Calculated properties

monoclinic HfO2 (P21/c), Ba on Hf's site next to interstitial Cu, charge 0, spin 1/2, about C1 symmetry, nucleus: O with 1 Cu at 1.91 Å, 2 Hf at 2.11 to 2.13 Å and 1 Ba at 2.55 Å, 1.91 Å from the atom with the most spin
functional: r²SCAN on HSE06 geometries
nuclear quadrupole coupling constant of ¹⁷O: 4.99 MHz
spin density integrated over the atom's Voronoi cell: 0.107 electrons